* polar orthorhombic ZrO2 (space group Pca2₁), (011) film, +1% biaxial strain, homogeneous switching via Pbcm with O crossing the cation planes: r²SCAN+rVV10 (remark: this method missed its lab check; real films switch at far lower fields) intrinsic coercive field from the path's steepest slope (forward) 13.6 MV/cm, intrinsic coercive field from the path's steepest slope (backward) 13.6 MV/cm
* polar orthorhombic (Pca21) HfO2 with N on 3.12% of the anion sites and compensating vacancies on 1.56% of the O sites, (111) film at -2% biaxial strain, Hf32O61N2 cell, uniform polarization reversal with the polar and spacer layers swapping roles: DFT-LDA (remark: the same calculation in r2SCAN+rVV10 missed its lab check; real films switch at far lower fields) intrinsic coercive field from the path's steepest slope (forward) 12.4 MV/cm, intrinsic coercive field from the path's steepest slope (backward) 9.6 MV/cm
* polar orthorhombic (Pca21) HfO2 with uncompensated vacancies on 3.12% of the O sites, (001) film at -2% biaxial strain, Hf32O62 cell, uniform polarization reversal with oxygen crossing the cation planes, through Pbcm: r2SCAN meta-GGA (remark: the same calculation in r2SCAN+rVV10 missed its lab check; real films switch at far lower fields) intrinsic coercive field from the path's steepest slope (forward) 21.5 MV/cm, intrinsic coercive field from the path's steepest slope (backward) 21.2 MV/cm
* GaN (wurtzite), Mg content 8.33% and Ti content 8.33% of cation sites, (0001)-oriented film at -2% epitaxial strain, biaxial, one Ga40Mg4Ti4N48 special quasirandom structure, uniform switching through the hexagonal layered (h-BN-type) phase: DFT (PBEsol) (remark: the same calculation in r2SCAN+rVV10 missed its lab check; real films switch at far lower fields) intrinsic coercive field from the path's steepest slope (forward) 42.4 MV/cm, intrinsic coercive field from the path's steepest slope (backward) 40.1 MV/cm